First-principles data

HSE predicts that Cd3O(OH)4 (space group R-3m) has a calculated min. direct gap of 2.38 eV.
VASP (PBEsol) gives WSe2 with P impurities at 10^17.5 cm⁻³, grown at 1025 °C under conditions corresponding to 0.5 on a scale from anion-poor (0) to anion-rich (1) a log₁₀(p/cm⁻³) of 17.12, an acceptor ionization energy E_A of 0.129 eV and a supersaturation of the dopant of -0.577 eV.